Simulation summary

## CCF3 adsorbed on the Ir(111) surface
rev-vdW-DF2 results
shortest C–Ir bond length between adsorbate and surface: 2.02 Å
adsorbate C–C bond length: 1.51 Å
internal C-F bond length of the adsorbate: 1.35 Å